We ran r2SCAN + T-matrix and Boltzmann transport on the point defect Ir$_{\mathrm{C}}$ in 3C-SiC (q = +1, defect density 1×10²⁰ cm⁻³, RTA at 300 K, without phonon-carrier scattering) (remark: this method missed its lab check on dopants that give free carriers; the defect's scattering is probably a little low) and found that its frequency below which phonons contribute 50% of κ$_L$ is 5.9 THz and its phonon mean free path at 50% cumulative thermal conductivity is 140 nm. We ran PBEsol (partly with r2SCAN force constants) + T-matrix and Boltzmann transport on Ge on Al's site in wurtzite AlN (P63mc) (charge -1, no free-carrier scattering, 1e20 defects/cm³, 300 K, relaxation-time approximation) (remark: the same calculation in r2SCAN missed its lab check on dopants that give free carriers; the defect's scattering is probably a little low) and found that its frequency below which phonons contribute 50% of κ$_L$ is 5.9 THz and its phonon mean free path at 50% cumulative thermal conductivity is 54 nm. We ran PBEsol (partly with r2SCAN force constants) + T-matrix and Boltzmann transport on arsenic vacancies in InAs (q = +1, defect density 1×10²⁰ cm⁻³, RTA at 300 K, without phonon-carrier scattering) (remark: the same calculation in r2SCAN missed its lab check on dopants that give free carriers; the defect's scattering is probably a little low; the host's gap nearly or wholly closes in this functional; a lower structure may have been missed; this charge state may not be the stable one) and found that its frequency below which phonons contribute 50% of κ$_L$ is 0.67 THz and its phonon mean free path at 50% cumulative thermal conductivity is 220 nm. When the point defect Gd$_{\mathrm{Ga}}$ in GaAs (defect charge q = 0, n$_{def}$ = 1 × 10^20 cm^-3, T = 300 K, RTA solution) is calculated with r2SCAN + T-matrix and Boltzmann transport (remark: this method missed its lab check), the frequency below which phonons contribute 50% of κ$_L$ is 2.3 THz and the phonon mean free path at 50% cumulative thermal conductivity is 78 nm. When the point defect O$_{\mathrm{N}}$ in β-Si$_3$N$_4$ (N site at Wyckoff position 2c (3-fold axis), -1 charge state, defect density 1e20 cm⁻³, RTA at 300 K, excluding phonon scattering by free electrons or holes) is calculated with HSE06 (partly with r2SCAN force constants) + T-matrix and Boltzmann transport (remark: the same calculation in r2SCAN missed its lab check on dopants that give free carriers; the defect's scattering is probably a little low; this method makes the pure crystal's conductivity far too high), the frequency below which phonons contribute 50% of κ$_L$ is 3.5 THz and the phonon mean free path at 50% cumulative thermal conductivity is 390 nm. When the point defect Sb$_{\mathrm{P}}$ in cubic BP (defect charge q = 0, n$_{def}$ = 1 × 10^20 cm^-3, T = 300 K, RTA solution) is calculated with r2SCAN + T-matrix and Boltzmann transport (remark: this method missed its lab check), the frequency below which phonons contribute 50% of κ$_L$ is 6.1 THz and the phonon mean free path at 50% cumulative thermal conductivity is 90 nm. We ran r2SCAN + T-matrix and Boltzmann transport on the point defect Hf$_{\mathrm{Sn}}$ in rutile SnO$_2$ (#136) (defect charge q = 0, n$_{def}$ = 1 × 10^20 cm^-3, T = 300 K, RTA solution) (remark: this method missed its lab check) and found that its frequency below which phonons contribute 50% of κ$_L$ is 2.9 THz and its phonon mean free path at 50% cumulative thermal conductivity is 66 nm. When Cd on In's site in zinc-blende InP (F-43m) (charge -1, no free-carrier scattering, 1e20 defects/cm³, 300 K, relaxation-time approximation) is calculated with r2SCAN + T-matrix and Boltzmann transport (remark: this method missed its lab check on dopants that give free carriers; the defect's scattering is probably a little low), the frequency below which phonons contribute 50% of κ$_L$ is 1.3 THz and the phonon mean free path at 50% cumulative thermal conductivity is 540 nm. When the point defect Li$_{\mathrm{i}}$ in corundum (Al$_2$O$_3$) (q = +1, defect density 1×10²⁰ cm⁻³, RTA at 300 K, without phonon-carrier scattering) is calculated with HSE06 (partly with r2SCAN force constants) + T-matrix and Boltzmann transport (remark: the same calculation in r2SCAN missed its lab check on dopants that give free carriers; the defect's scattering is probably a little low), the frequency below which phonons contribute 50% of κ$_L$ is 4.6 THz and the phonon mean free path at 50% cumulative thermal conductivity is 58 nm. We ran r2SCAN + T-matrix and Boltzmann transport on the point defect C$_{\mathrm{Sb}}$ in AlSb (q = -1, defect density 1×10²⁰ cm⁻³, RTA at 300 K, without phonon-carrier scattering) (remark: this method missed its lab check on dopants that give free carriers; the defect's scattering is probably a little low) and found that its frequency below which phonons contribute 50% of κ$_L$ is 1.1 THz and its phonon mean free path at 50% cumulative thermal conductivity is 610 nm. We ran r2SCAN + T-matrix and Boltzmann transport on interstitial Zn in diamond-cubic Ge (Fd-3m) (neutral, 1e20 defects/cm³, 300 K, relaxation-time approximation) (remark: this method missed its lab check; sensitive to a small gap between the defect's levels) and found that its frequency below which phonons contribute 50% of κ$_L$ is 0.98 THz and its phonon mean free path at 50% cumulative thermal conductivity is 810 nm. When F on C's site in C (Fd-3m) (charge -1, 2 unpaired electrons, no free-carrier scattering, 1e20 defects/cm³, 300 K, relaxation-time approximation) is calculated with PBEsol (partly with r2SCAN force constants) + T-matrix and Boltzmann transport (remark: the same calculation in r2SCAN missed its lab check on dopants that give free carriers; leaves out scattering by the defect's spin or reorientation; from a small supercell, whose images affect the defect strongly), the frequency below which phonons contribute 50% of κ$_L$ is 5.3 THz and the phonon mean free path at 50% cumulative thermal conductivity is 1600 nm. We ran PBEsol (partly with r2SCAN force constants) + T-matrix and Boltzmann transport on the point defect Cr$_{\mathrm{In}}$ in bixbyite In$_2$O$_3$ (#206) (C2-symmetric In site, charge +1, 2 unpaired electrons, no free-carrier scattering, 1e20 defects/cm³, 300 K, relaxation-time approximation) (remark: the same calculation in r2SCAN missed its lab check on dopants that give free carriers; the defect's scattering is probably a little low; leaves out scattering by the defect's spin or reorientation) and found that its frequency below which phonons contribute 50% of κ$_L$ is 1.5 THz and its phonon mean free path at 50% cumulative thermal conductivity is 130 nm. When the point defect Cu$_{\mathrm{Al}}$ in AlAs (q = -2, defect density 1×10²⁰ cm⁻³, RTA at 300 K, without phonon-carrier scattering) is calculated with PBEsol (partly with r2SCAN force constants) + T-matrix and Boltzmann transport (remark: the same calculation in r2SCAN missed its lab check on dopants that give free carriers; the defect's scattering is probably a little low), the frequency below which phonons contribute 50% of κ$_L$ is 1.5 THz and the phonon mean free path at 50% cumulative thermal conductivity is 380 nm. We ran PBEsol (partly with r2SCAN force constants) + T-matrix and Boltzmann transport on the point defect Ni$_{\mathrm{Ge}}$ in zinc-blende GeSi (ordered structure, neutral defects at 1 × 10²⁰ cm⁻³, 300 K, RTA) (remark: the same calculation in r2SCAN missed its lab check; rough, as its electronic state depends on the k-points; the real, disordered material conducts heat much less well; the force constants are rough) and found that its frequency below which phonons contribute 50% of κ$_L$ is 2.5 THz and its phonon mean free path at 50% cumulative thermal conductivity is 76 nm. When the point defect Fe$_{\mathrm{i}}$ in ZnInGaO$_4$ (#160) (ordered cell, q = +3, 5 unpaired spins, no phonon-electron scattering, n$_{def}$ = 1e20 cm⁻³, 300 K, BTE-RTA) is calculated with r2SCAN + T-matrix and Boltzmann transport (remark: this method missed its lab check on dopants that give free carriers; the defect's scattering is probably a little low; leaves out scattering by the defect's spin or reorientation; the real, disordered material conducts heat much less well), the frequency below which phonons contribute 50% of κ$_L$ is 1.2 THz and the phonon mean free path at 50% cumulative thermal conductivity is 350 nm. When Se on O's site in β-Ga2O3 (C2/m) (threefold (two octahedral Ga neighbors) O site, neutral, 1e20 defects/cm³, 300 K, relaxation-time approximation) is calculated with PBEsol (partly with r2SCAN force constants) + T-matrix and Boltzmann transport (remark: the same calculation in r2SCAN missed its lab check), the frequency below which phonons contribute 50% of κ$_L$ is 2.0 THz and the phonon mean free path at 50% cumulative thermal conductivity is 82 nm. We ran PBEsol (partly with r2SCAN force constants) + T-matrix and Boltzmann transport on the point defect Zr$_{\mathrm{B}}$ in cubic BAs (q = +1, Zr relaxed off-site, no electron–phonon scattering, defect density 1e20 cm⁻³, T = 300 K, relaxation time approximation) (remark: the same calculation in r2SCAN missed its lab check on dopants that give free carriers; from a small supercell, whose images affect the defect strongly) and found that its frequency below which phonons contribute 50% of κ$_L$ is 1.6 THz and its phonon mean free path at 50% cumulative thermal conductivity is 1200 nm. When the point defect C$_{\mathrm{O}}$ in MgO (charge state +4, off-site C (interstitial–vacancy-like), free-carrier scattering neglected, defect concentration 1×10²⁰ cm⁻³, 300 K, RTA) is calculated with r2SCAN + T-matrix and Boltzmann transport (remark: this method missed its lab check on dopants that give free carriers; the defect's scattering is probably a little low), the frequency below which phonons contribute 50% of κ$_L$ is 5.0 THz and the phonon mean free path at 50% cumulative thermal conductivity is 28 nm. When the point defect Ru$_{\mathrm{Si}}$ in Si (defect charge q = 0, n$_{def}$ = 1 × 10^20 cm^-3, T = 300 K, RTA solution) is calculated with r2SCAN + T-matrix and Boltzmann transport (remark: this method missed its lab check), the frequency below which phonons contribute 50% of κ$_L$ is 1.7 THz and the phonon mean free path at 50% cumulative thermal conductivity is 1000 nm. We ran HSE06 (partly with r2SCAN force constants) + T-matrix and Boltzmann transport on Li on Ga's site in wurtzite GaN (P63mc) (charge -2, no free-carrier scattering, 1e20 defects/cm³, 300 K, relaxation-time approximation) (remark: the same calculation in r2SCAN missed its lab check on dopants that give free carriers; the defect's scattering is probably a little low) and found that its frequency below which phonons contribute 50% of κ$_L$ is 2.2 THz and its phonon mean free path at 50% cumulative thermal conductivity is 820 nm. We ran r2SCAN + T-matrix and Boltzmann transport on Mo on B's site in BN (F-43m) (charge +1, 2 unpaired electrons, no free-carrier scattering, 1e20 defects/cm³, 300 K, relaxation-time approximation) (remark: this method missed its lab check on dopants that give free carriers; the defect's scattering is probably a little low; leaves out scattering by the defect's spin or reorientation) and found that its frequency below which phonons contribute 50% of κ$_L$ is 12 THz and its phonon mean free path at 50% cumulative thermal conductivity is 93 nm.